With PBEsol ΔSCF on r2SCAN+rVV10 geometries, we obtain for a Sn atom (in C6H18N3Sn; bonded to 3 N, and to 2 O of the surface) of the adsorbed product of the step O-H* + Sn(NMe2)4 → O-Sn(NMe2)3* + HNMe2 on hydroxylated monoclinic HfO2(-111), with 2.3 terminal OH and 2.3 bridging OH per nm² (coverage 0.76 per nm²) (remark: its lab check passed, but had no case like this; its calibration, in a metal, may not carry over; the product may have lower forms) a Sn 3d5/2 binding energy (referenced to the vacuum level of the adsorbate-free surface, calibrated to one measured line) of 491.16 eV.